DFT results

Calculations on tetragonal silver magnesium tin selenide Ag2MgSnSe4 (I-4, #82) with r2SCAN+rVV10 and r2SCAN yield a main Raman peak position of 193 cm^-1, a percent of the area under the Raman spectrum due to the strongest band of 47, a scattering efficiency of the strongest Raman-active phonon of 16000 ×10⁻⁹ per cm per sr, a total Raman scattering efficiency of 34000 ×10⁻⁹ per cm per sr and an orientationally averaged clamped-ion permittivity of 7.33.
Calculations on electrons in monoclinic TlHPO3 (P21/c, #14) with HSE06 + spin-orbit coupling yield a Seebeck coefficient α for a doping density of 1e+18/cm³ at 900 K of -715 μV/K, a Seebeck coefficient α for a doping density of 1e+19/cm³ at 900 K of -517 μV/K, a Seebeck coefficient α for a doping density of 1e+20/cm³ at 900 K of -320 μV/K and a Seebeck coefficient α for a doping density of 1e+21/cm³ at 900 K of -137 μV/K.
Calculations on holes in orthorhombic strontium calcium telluride SrCa2Te3 (Immm, #71) with r2SCAN + spin-orbit coupling yield a Seebeck coefficient α for a doping density of 1e+18/cm³ at 300 K of 453 μV/K, a Seebeck coefficient α for a doping density of 1e+19/cm³ at 300 K of 260 μV/K, a Seebeck coefficient α for a doping density of 1e+20/cm³ at 300 K of 97 μV/K and a Seebeck coefficient α for a doping density of 1e+21/cm³ at 300 K of 26 μV/K.
With r2SCAN + spin-orbit coupling, we obtain for holes in orthorhombic Ag2CdSnTe2Se2 (Fmm2, #42) (remark: The undoped crystal's own electrons and holes change the coefficient by 10 μV/K or more up to 10¹⁹ per cm³ at 300 K, up to 10²⁰ at 600 K and up to 10²⁰ at 900 K, and the second set's often at heavier doping and lower temperature too. Those values, of which some even have their sign reversed, hang on the gap, and on giving electrons and holes the same relaxation time. r2SCAN usually makes a gap too narrow. HSE06 gives these bands a gap of 0.35 eV) a Seebeck coefficient α for a doping density of 1e+18/cm³ at 600 K of -22 μV/K, a Seebeck coefficient α for a doping density of 1e+19/cm³ at 600 K of 85 μV/K, a Seebeck coefficient α for a doping density of 1e+20/cm³ at 600 K of 204 μV/K and a Seebeck coefficient α for a doping density of 1e+21/cm³ at 600 K of 89 μV/K.